First-principles data

Within r2SCAN, Ba3Mn2CoO9 (barium manganese cobalt oxide) (space group R3m) is found to have a maximum local spin moment of 2.553 μB.
Ag substituting for Ru in RuZnSn4 (space group I4/mcm) (1 in 4) was studied in HISS, where its density of states N(E) averaged over approximately EF ± 0.4 eV equals 0.331 states/eV per atom.
Within r2SCAN+D3(BJ)-ATM, CrB-type YSi is found to have a density of states N(E) averaged over approximately EF ± 0.2 eV of 0.476 states/eV per atom and a Fermi-surface average of vF of 4.648 10⁵ m/s.
Within MS-PBEl, the Sc-Cu compound ScCu5 (space group F-43m) is found to have a calculated bandgap of 0.00 eV.
Within r2SCAN, the neutral W self-interstitial (W_i) in W4C3 (tungsten carbide) (space group R-3m) (periodic cell with 28 atoms) is found to have a maximum change in position of a host atom of 0.378 angstrom.
Within r2SCAN, the Sc-Ni-Sn compound ScNiSn (space group P-62m) is found to have a density of states N(E) averaged over approximately EF ± 0.2 eV of 0.337 states/eV per atom.
SrHN (space group Pnma) was studied in HSE06 (remark: doubtful: it relaxed to a cell whose proportions differ from the given one's by over 8%), where its formation energy equals -0.69 eV/atom.
The (11-20) surface plane of Zr-Au-Cu compound ZrAuCu (space group P-6m2) (8.9-Å-thick slab) was studied in HISS, where its calculated bandgap equals 0.00 eV.
A Zn substitutional on Al (ZnAl) in Nb-Al compound Nb4Al3 (space group Cmmm) (site fraction 1/12) was studied in PBEsol, where its ΔE_sub equals 0.15 eV.
The (1 1 0) surface plane of PdCrO4 (palladium chromium oxide) (space group I41md) (8.9-Å-thick slab) was studied in HISS, where its net spin moment equals 0.17 μB per atom.
Within MACE-MPA-0 (machine-learned potential), the Sc-Ru-Ga-Al compound Sc3RuGa2Al3 (space group P-62m) is found to have a V/N of 17.7 A^3/atom.
Ta5Nb4Pd (space group P4/mmm) was studied in rev-vdW-DF2 (remark: doubtful: it includes the strain energy of another functional's geometry), where its formation energy equals -0.06 eV/atom.
The (11-20) surface plane of LiLuTe2 (lithium lutetium telluride) (space group R-3m) (18.9-Å-thick slab) was studied in HISS+SOC, where its valence band maximum below the vacuum level equals 5.25 eV.
Within HSE06, a Cd3 Mg2 S3 Te2(11-20) slab (space group R3m) (4.3-Å-thick slab) is found to have an E_vac − E_CBM of 3.16 eV.
Within HSE12, Au substituting for Zn (site 4 of 4) in Cd4Zn4Se7Te (space group Pm) (1 in 8) (remark: doubtful: a missing or small moment may come from starting with too little spin, or none) is found to have a calculated maximum gap around the Fermi energy of 1.546 eV, a net magnetic moment of the simulation cell (spin only) of 0.000 μB and a maximum local spin moment of 0.000 μB.
Within GFN1-xTB (tight binding), ZrMoS4 (space group P-3m1) (remark: doubtful: it relaxed to a cell whose proportions differ from the given one's by over 8%) is found to have a density of states N(E) averaged over approximately EF ± 0.4 eV of 0.248 states/eV per atom.